formula & symmetry & system & theory & remark & ⁵³Cr quadrupole coupling constant [MHz] \\
\hline
BN & No. 216 & chromium atom occupying a boron lattice site (CrB), charge 0, spin 3/2, about C2v symmetry, nucleus: Cr with 4 N at 1.81 to 1.82 Å, part of the defect and with the most spin & r2SCAN on HSE06 geometries & not checked against measurements & 46.3 \\